Computed values

We ran PBEsol (partly with r2SCAN force constants) + T-matrix and Boltzmann transport on an Al atom occupying a C lattice site in 4H-SiC (4H polytype, Al on the hexagonal C site and relaxed off it, resembling an interstitial next to a vacancy, q = +3, 2 unpaired electrons, carrier scattering excluded, 1e20 defects/cm³, averaged over directions) (remark: the same calculation in r2SCAN missed its lab check on dopants that give free carriers; the defect's scattering is probably a little low; leaves out scattering by the defect's spin or reorientation; from a small supercell, whose images affect the defect strongly) and found that its lattice thermal conductivity suppression (1 − κ_L/κ_L,0) at room temperature is 72 % and its increase in thermal resistivity at room temperature is 5.9 m K/kW.
When a Sr atom occupying a Ga lattice site in rhombohedral ZnInGaO4 (R3m, No. 160) (orientationally averaged, ordered configuration, 1×10²⁰ cm⁻³ defects in the -1 charge state, without scattering by free carriers) is calculated with PBEsol (partly with r2SCAN force constants) + T-matrix and Boltzmann transport (remark: the same calculation in r2SCAN missed its lab check on dopants that give free carriers; the defect's scattering is probably a little low; the real, disordered material conducts heat much less well; probably a little high, from the phonon mesh), the lattice thermal conductivity suppression (1 − κ_L/κ_L,0) at room temperature is 23 % and the increase in thermal resistivity at room temperature is 13 m K/kW.
We ran PBEsol (partly with r2SCAN force constants) + T-matrix and Boltzmann transport on Zn on C's site in C (Fd-3m) (neutral, 2 unpaired electrons, 1e20 defects/cm³) (remark: the same calculation in r2SCAN missed its lab check; leaves out scattering by the defect's spin or reorientation; rough, as its spin state depends on the k-points) and found that its lattice thermal conductivity suppression (1 − κ_L/κ_L,0) at room temperature is 88 % and its increase in thermal resistivity at room temperature is 3.1 m K/kW.